compound & space group & case & method & result \\
\hline
Ba$_{6}$Nb$_{5}$S$_{17}$ & P1 & Ba 3d level, reference: barium, in space group 229 & r2SCAN meta-GGA & binding energy below the valence band edge 780.83 eV; core-level shift 0.33 eV; initial-state contribution to the core-level shift -0.97 eV; final-state part of the XPS binding energy shift 1.31 eV \\
B1 calcium sulfide & - & Ca 2p3/2 level & HSE06 hybrid DFT & binding energy below the valence band edge 344.00 eV \\
orthorhombic zinc germanium nitride & - & Zn 2p3/2 level & HSE06 hybrid DFT & binding energy below the valence band edge 1016.88 eV \\
beta-gallium(II) sulfide & P6$_{3}$/mmc & Ga 2p3/2 level & HSE06 hybrid DFT & binding energy below the valence band edge 1114.07 eV \\
ordered Ga$_{0.25}$Al$_{1.75}$O$_{3}$ & R$\bar{3}$ & Ga 2p level, reference: gallium, in space group 64 & r2SCAN meta-GGA & binding energy below the valence band edge 1115.25 eV; core-level shift -1.15 eV; initial-state contribution to the core-level shift -3.58 eV; final-state part of the XPS binding energy shift 2.43 eV \\
monoclinic Gd$_{2}$MoO$_{6}$ & - & Mo 3d5/2 level & HSE06 hybrid DFT & binding energy below the valence band edge 229.58 eV \\
rock-salt barium telluride & Fm$\bar{3}$m & Ba 3d5/2 level & HSE06 hybrid DFT & binding energy below the valence band edge 775.24 eV \\
chalcopyrite CuAlSe2 & I-42d & Se 3d core level, reference: 2H-NbSe2, in space group 194 & r2SCAN meta-GGA & binding energy below the valence band edge 54.51 eV; core-level shift 1.41 eV; initial-state contribution to the core-level shift 0.55 eV; final-state part of the XPS binding energy shift 0.86 eV \\
2H-MoS2 & P63/mmc & S 2p core level, reference: 2H-TaS2, in space group 194 & r2SCAN meta-GGA & binding energy below the valence band edge 161.81 eV; core-level shift 1.00 eV; initial-state contribution to the core-level shift 0.81 eV; final-state part of the XPS binding energy shift 0.19 eV \\
AgMg2AlSe4 & I-42m & Se 3d core level, reference: 2H-NbSe2, in space group 194 & r2SCAN meta-GGA & binding energy below the valence band edge 53.28 eV; core-level shift 0.18 eV; initial-state contribution to the core-level shift -0.92 eV; final-state part of the XPS binding energy shift 1.10 eV \\
perovskite yttrium scandate & - & O 1s level & HSE06 hybrid DFT & binding energy below the valence band edge 526.14 eV \\
rhombohedral lanthanum aluminate & - & Al 2p level, reference: aluminium, in space group 225 & r2SCAN meta-GGA & binding energy below the valence band edge 71.80 eV; core-level shift -0.90 eV; initial-state contribution to the core-level shift -3.03 eV; final-state part of the XPS binding energy shift 2.14 eV \\
Rb$_{2}$Hg$_{3}$Te$_{4}$ & Pbcn & Rb 3d5/2 level & HSE06 hybrid DFT & binding energy below the valence band edge 108.41 eV \\
Ba$_{2}$CuSi$_{2}$O$_{7}$ & P$\bar{4}$2$_{1}$m & Cu 2p3/2 level & HSE06 hybrid DFT & binding energy below the valence band edge 928.76 eV \\
gadolinium aluminate perovskite & Pnma & Al 2p level, reference: aluminium, in space group 225 & r2SCAN meta-GGA & binding energy below the valence band edge 71.61 eV; core-level shift -1.09 eV; initial-state contribution to the core-level shift -3.21 eV; final-state part of the XPS binding energy shift 2.12 eV \\
breathing pyrochlore CuInCr$_{4}$S$_{8}$ & - & S 2p3/2 level & HSE06 hybrid DFT & binding energy below the valence band edge 160.60 eV \\